SnSiO₄ in C2, monoclinic
functional: SevenNet-0 (machine-learned potential)
V/N: 18.4 A^3/atom

Al₃PAs₂ in Cm, monoclinic
functional: PBE
V/N: 22.6 A^3/atom

Pt2GeSi in P21/m
functional: PET-OMat-S (machine-learned potential)
V/N: 16.1 A^3/atom

KFe₂As₂ in I4/mmm, tetragonal
functional: PBE
V/N: 19.9 A^3/atom

ZrRuN₂ in R3̄m, rhombohedral
functional: PBEsol
V/N: 10.4 A^3/atom

W2Mo in Fmmm
functional: PW91
V/N: 16.1 A^3/atom

Li3Ag in P63/mmc
functional: WC
V/N: 16.4 A^3/atom

CsKGe₂I₆ in R3m, rhombohedral
functional: PBEsol
V/N: 40.4 A^3/atom